Relaxed structures from a DFT study of Cu at the Σ3 (112)[1-10] symmetric tilt grain boundary (coherent twin) in bcc W

They can include metastable forms and reference structures, such as a clean host or a free molecule. Learned potentials proposed many of the starting structures, and made any amorphous part.

A bicrystal and its third vector (CuW119), relaxed in r2SCAN:
120
Lattice="8.9633 0 0 4.4816 8.2333 -0.0045 0 -0.0142 26.0372" pbc="T T T"
W 4.483 0.483 0
W 8.964 0.483 0
W 4.483 3.228 -0.001
W 8.964 3.228 -0.001
W 4.48 5.971 0
W 8.967 5.971 0
W 2.242 2.285 1.374
W 6.724 2.285 1.373
W 6.724 5.029 1.373
W 11.205 5.027 1.37
W 6.724 7.774 1.373
W 11.205 7.776 1.373
W 4.482 1.378 2.634
W 8.965 1.378 2.634
W 4.484 4.123 2.634
W 8.963 4.123 2.634
W 4.481 6.866 2.631
W 8.966 6.866 2.631
W 2.242 0.445 3.935
W 6.724 0.447 3.933
W 2.242 3.193 3.934
W 6.724 3.19 3.934
W 6.724 5.936 3.933
W 11.205 5.936 3.935
W 4.482 2.282 5.221
W 8.965 2.282 5.221
W 4.485 5.026 5.22
W 8.962 5.026 5.22
W 4.483 7.771 5.221
W 8.965 7.771 5.221
W 2.242 1.372 6.515
W 6.724 1.369 6.52
W 2.242 4.108 6.528
W 6.724 4.115 6.518
W 6.724 6.858 6.517
W 11.205 6.855 6.516
W 4.484 0.46 7.814
W 8.963 0.46 7.814
W 4.478 3.206 7.815
W 8.969 3.206 7.815
W 4.48 5.947 7.811
W 8.968 5.947 7.811
W 2.242 2.258 9.135
W 6.724 2.298 9.092
W 6.724 5.035 9.103
W 11.205 5.044 9.11
W 6.724 7.773 9.08
W 11.205 7.776 9.101
W 4.484 1.363 10.4
W 8.963 1.363 10.4
W 4.48 4.107 10.392
W 8.967 4.107 10.392
W 4.516 6.867 10.408
W 8.931 6.867 10.408
Cu 2.242 0.449 11.61
W 6.723 0.451 11.632
W 2.242 3.199 11.659
W 6.723 3.207 11.659
W 6.723 5.941 11.66
W 11.205 5.947 11.663
W 4.468 2.241 12.987
W 8.979 2.241 12.987
W 4.483 4.992 13.023
W 8.964 4.992 13.023
W 4.49 7.723 13.02
W 8.957 7.723 13.02
W 2.242 0.435 14.295
W 6.723 0.425 14.37
W 2.242 3.186 14.384
W 6.723 3.16 14.379
W 6.723 5.916 14.388
W 11.205 5.922 14.389
W 4.473 1.339 15.638
W 8.974 1.339 15.638
W 4.484 4.082 15.644
W 8.963 4.082 15.644
W 4.486 6.834 15.631
W 8.961 6.834 15.631
W 2.242 2.262 16.923
W 6.723 2.264 16.932
W 6.723 5.011 16.939
W 11.205 5.018 16.94
W 6.723 7.755 16.921
W 11.205 7.762 16.933
W 4.482 0.438 18.218
W 8.965 0.438 18.218
W 4.482 3.182 18.224
W 8.965 3.182 18.224
W 4.482 5.927 18.223
W 8.965 5.927 18.223
W 2.242 1.346 19.517
W 6.724 1.348 19.517
W 2.242 4.09 19.518
W 6.724 4.091 19.519
W 6.724 6.838 19.516
W 11.205 6.839 19.52
W 4.483 2.259 20.817
W 8.965 2.259 20.817
W 4.484 5.005 20.817
W 8.964 5.005 20.817
W 4.483 7.749 20.816
W 8.964 7.749 20.816
W 2.242 0.426 22.103
W 6.724 0.426 22.105
W 2.242 3.171 22.104
W 6.724 3.171 22.103
W 6.724 5.915 22.101
W 11.205 5.915 22.102
W 4.483 1.358 23.403
W 8.965 1.358 23.403
W 4.484 4.101 23.404
W 8.964 4.101 23.404
W 4.483 6.846 23.403
W 8.964 6.846 23.403
W 2.242 2.269 24.666
W 6.724 2.266 24.666
W 6.724 5.012 24.665
W 11.205 5.012 24.664
W 6.724 7.755 24.664
W 11.205 7.756 24.663

A bicrystal and its third vector (CuW59), relaxed in r2SCAN:
60
Lattice="4.4816 2.7444 -0.0005 -4.4816 5.4888 0.0016 -0.005 0.0036 25.9889" pbc="T T T"
W -0.001 0.481 0.003
W 0 3.223 0.003
W 0 5.968 0.002
W 2.239 2.288 1.378
W -2.243 5.032 1.374
W 2.24 5.033 1.375
W -0.002 1.383 2.637
W -0.001 4.126 2.633
W -0.001 6.871 2.636
W -2.243 3.194 3.936
W 2.239 3.198 3.933
W -2.24 5.938 3.937
W 0 2.288 5.219
W -0.002 5.032 5.22
W -0.003 7.776 5.223
W 2.24 1.378 6.513
W -2.243 4.118 6.516
W 2.241 4.114 6.531
W -0.001 0.468 7.81
W 0.006 3.212 7.809
W -0.006 5.952 7.811
W 2.232 2.27 9.135
W -2.234 5.041 9.077
W 2.24 5.045 9.092
W -0.004 1.37 10.389
W -0.027 4.131 10.396
W 0.038 6.875 10.396
W -2.236 3.208 11.641
W 2.235 3.225 11.64
Cu -2.227 5.969 11.585
W 0.019 2.274 12.965
W -0.016 5.011 13.006
W -0.009 7.759 12.98
W -2.256 5.95 14.263
W -2.258 3.204 14.352
W 2.253 3.213 14.355
W 0.005 1.373 15.606
W -0.009 4.116 15.596
W -0.015 6.86 15.598
W 2.235 2.291 16.884
W -2.25 5.04 16.883
W 2.237 5.045 16.902
W -0.006 0.467 18.182
W -0.006 3.214 18.184
W -0.008 5.955 18.178
W 2.233 1.376 19.475
W -2.248 4.123 19.476
W 2.235 4.12 19.474
W -0.007 2.29 20.775
W -0.009 5.036 20.774
W -0.008 7.777 20.773
W -2.249 3.198 22.059
W 2.233 3.2 22.06
W -2.248 5.943 22.061
W -0.009 1.387 23.359
W -0.009 4.13 23.359
W -0.008 6.876 23.358
W 2.232 2.293 24.62
W -2.249 5.04 24.617
W 2.231 5.039 24.62

A bicrystal and its third vector (CuW19), relaxed in r2SCAN:
20
Lattice="4.4816 0 0 0 2.7444 -0.0034 -0.0002 -0.0326 25.8447" pbc="T T T"
W 0.001 0.447 0.003
W 2.242 2.252 1.378
W 0.001 1.351 2.639
W 2.243 0.423 3.942
W 0.002 2.267 5.223
W 2.243 1.35 6.528
W 0.002 0.445 7.803
W 2.243 2.275 9.134
W 0.001 1.317 10.331
Cu 2.242 0.837 11.624
W 0 2.249 12.864
W 2.241 0.383 14.161
W 0 1.306 15.458
W 2.24 2.207 16.74
W 4.481 0.385 18.04
W 2.24 1.289 19.329
W 4.481 2.203 20.629
W 2.24 0.367 21.911
W 0 1.295 23.214
W 2.241 2.202 24.476
